Calculated properties

With HSE06, we obtain for rhombohedral K₇NaSn₈O₁₂ in R3, #146 a decomposition energy ΔEd (compound minus competing phases) of 21 meV/atom. Calculations on triclinic Pd₃₀Rh₆Te₂₃ in P1, #1 with r²SCAN yield a decomposition energy ΔEd (compound minus competing phases) of 45 meV/atom and a density of states at the Fermi energy of 0.43 per eV per atom. With r²SCAN, we obtain for NaTa4Bi in P4/nmm (remark: with spin-orbit coupling) a decomposition energy ΔEd (compound minus competing phases) of 118 meV/atom. With r2SCAN+rVV10, we obtain for K3Sc4Te8 in C2/m a decomposition energy ΔEd (compound minus competing phases) of 40 meV/atom and a density of states at the Fermi energy of 0.20 per eV per atom. Calculations on orthorhombic PtTeO₃ in Pnma, #62 with HSE06+D3 (remark: with spin-orbit coupling) yield a decomposition energy ΔEd (compound minus competing phases) of 94 meV/atom. With r²SCAN, we obtain for tetragonal Pt₂AuAl in P4/mmm, #123 a decomposition energy ΔEd (compound minus competing phases) of 22 meV/atom and a density of states at the Fermi energy of 0.24 per eV per atom. Calculations on Na8GaAl4HSi6BO26F in P1 with r²SCAN yield a decomposition energy ΔEd (compound minus competing phases) of 24 meV/atom. Calculations on LiTa6Nb12C15S6 in P31m with r²SCAN yield a decomposition energy ΔEd (compound minus competing phases) of 16 meV/atom, an E_coh of 7.31 eV atom⁻¹ and a density of states at the Fermi energy of 0.13 per eV per atom. Calculations on monoclinic AuP₅O₁₃ in Cc, #9 with r2SCAN+rVV10 yield a decomposition energy ΔEd (compound minus competing phases) of 35 meV/atom. With r2SCAN+rVV10, we obtain for orthorhombic Be₃SiPS₂Cl₃ in I2₁2₁2₁, #24 a decomposition energy ΔEd (compound minus competing phases) of 41 meV/atom. Calculations on triclinic NiPd₁₅BeBi₇ in P1, #1 with r²SCAN (remark: with spin-orbit coupling) yield a decomposition energy ΔEd (compound minus competing phases) of 85 meV/atom. With r²SCAN, we obtain for monoclinic Cu₂WO₄ in C2/c, #15 a decomposition energy ΔEd (compound minus competing phases) of 30 meV/atom. With r2SCANh, we obtain for monoclinic Cu₂₃ZnAs₇PoS₃₂ in Cm, #8 (remark: with spin-orbit coupling) a decomposition energy ΔEd (compound minus competing phases) of 28 meV/atom. Calculations on cubic AlV₂O₄ with r²SCAN yield a decomposition energy ΔEd (compound minus competing phases) of -44 meV/atom. Calculations on orthorhombic KLiBa₂B₁₂Se₂ in C222₁, #20 with r²SCAN yield a decomposition energy ΔEd (compound minus competing phases) of 34 meV/atom. With r²SCAN, we obtain for orthorhombic Ac₃Cu₄Si₄ in Immm, #71 a decomposition energy ΔEd (compound minus competing phases) of -3 meV/atom and an E_coh of 4.64 eV atom⁻¹.